First-principles data

CIrTh [P4$_2$/mmc, tetragonal]
functional: PBE
cell volume per atom: 18.4 Å³/atom

ISbZn$_2$ [I$\bar{4}$2d, tetragonal]
functional: r2SCAN+rVV10
cell volume per atom: 30.3 Å³/atom